Calculated properties

Pt (space group R-3m), neutral Pt interstitial, under +2.4% of biaxial strain in the (111) plane, 27-atom cell / LDA / maximum host-atom displacement: 0.417 Å